Calculated properties

Formula  Symmetry  Case  Method  Result
Ca3Ag2Zn (110)  #123  5.1 Å thick film  r2SCAN+SOC  vacuum work function 2.8 eV
Sr2Pd3  #64  -  TM  average DOS within approximately ±0.2 eV of the Fermi level 0.288 states/eV per atom